## amorphous In-Ga-Zn oxide (In:Ga:Zn = 3:1:1), O atom (bonded to 4 In; 3.39 Å from the defect) at an O vacancy (charge 0; the missing O was bonded to 3 In; nearest metals In at 1.7 Å, In at 1.9 Å, In at 2.0 Å, In at 3.6 Å and Zn at 3.7 Å)
r2SCAN results
remark: such values missed their lab check; a learned potential made the glass
¹⁷O C_Q: -1.43 MHz
electric field gradient asymmetry parameter: 0.73

## amorphous SiO2 (4.1 F nm⁻²), etch step (*O)3SiF + H(g) → (*O)2SiHF + *O• (H• breaking the Si-O back bond, from the Si side), site with one Si atom initially bonded to one F (1.56 Å) and three O (1.61, 1.62, 1.63 Å), 1.45 nm² surface cell
HSE06-D3(BJ)//r2SCAN+rVV10 results
remark: this method missed its lab check on barriers; one patch of a glass that a learned potential made; one site of one small amorphous model; semilocal DFT tends to lower or remove radicals' barriers; the surface is metastable, as it has a lower form
barrier height measured from the adsorbed state: 2.60 eV
energy of the transition state relative to the isolated reactants: 2.57 eV
reverse barrier: 1.58 eV
overall barrier (largest rise from any state to a later one): 2.60 eV

## amorphous oxide with a metal composition of In:Ga:Zn = 2:1:3, O atom (bonded to 1 In and 3 Zn; 2.80 Å from the defect) at interstitial H (charge -1; as H on metal; nearest metals Zn at 1.6 Å, In at 1.9 Å, Zn at 2.4 Å, Zn at 2.5 Å and Ga at 2.9 Å)
LAK on r2SCAN geometries results
remark: such values missed their lab check; a learned potential made the glass; usually not the lowest form at this charge
¹⁷O C_Q: 2.19 MHz

## zinc-blende GaAs (F-43m), Cu on Ga's site next to interstitial Li, charge -1, C3v symmetry, local vibrational mode: the 2nd highest of 2, 2-fold degenerate
r2SCAN results
fraction of the mode's kinetic energy localized on the defect's Li atom: 0.73
squared amplitude of the normalized mass-weighted eigenvector on a Ga atom 2.62 Å from the defect Li, largest of 3 such values: 0.07
2nd largest fractional contribution to the mode kinetic energy among the 3 Ga neighbours 2.62 Å away from the Li of the defect: 0.07
3rd largest fractional contribution to the mode kinetic energy among the 3 Ga neighbors 2.62 Å away from the Li of the defect: 0.06

## bare Ag(111), ordered monolayer of the phosphonic acid C11H23O3P (R-PO(OH)2 → RPO3H* + ½ H2, R = undec-10-enyl), 3.47 molecules per nm², 1 per cell
rev-vdW-DF2 results
remark: this kind of calculation missed its lab check; such changes were mostly too negative
change in work function after coating (Δφ): -0.38 eV

## baddeleyite-type HfO2, defect pair of Sc incorporated on the Hf sublattice and interstitial Cu, charge -1, spin 1/2, about C1 symmetry, nucleus: Sc with 7 O at 2.11 to 2.31 Å and 1 Cu at 2.58 Å, part of the defect, 2.58 Å from the atom with the most spin
PBEsol on HSE06 geometries results
remark: not checked against measurements; this charge is never the stable one; the sign means little, as η is near 1
⁴⁵Sc quadrupolar coupling constant CQ: 10.5 MHz

## hydroxylated hexagonal La2O3(0001) (10.0 OH/nm²), surface O atom (bonded to O and 3 La; 2.7 Å below the adsorbate-free surface's top heavy atom) beside reacted ClF3 (split into ClF2 (on La) and F (on La)), surface concentration Γ = 0.83 nm⁻²
r2SCAN on r2SCAN+rVV10 geometries results
remark: one of several forms of this termination; the surface is metastable, as it has a lower form; other products may be lower
atoms-in-molecules (AIM) charge on O in the ground state: -0.72 e

## In2O3 (amorphous), O atom (neighbours In at 2.06 Å (which has 5 O), In at 2.07 Å (5 O), In at 2.07 Å (6 O); 2.51 Å from the defect) at an O vacancy (charge 0; the missing O was bonded to 4 In; nearest metals In at 1.9 Å, In at 2.0 Å, In at 2.4 Å, In at 2.5 Å and In at 3.6 Å)
LAK on r2SCAN geometries results
remark: such values missed their lab check; a learned potential made the glass; it may ionize in a larger cell
¹⁷O C_Q: 5.17 MHz
electric field gradient asymmetry parameter: 0.43